LAK on r²SCAN geometries predicts that an O atom (bonded to 1 In, 1 Ga and 1 Zn at 1.81 to 2.16 Å) in low-density amorphous structure of InGaZnO4 at 5.53 grams per cubic centimetre (pristine, quenched model 7) (remark: such values missed their lab check; a learned potential made the glass) has a ¹⁷O quadrupolar coupling constant C_Q of 5.11 MHz.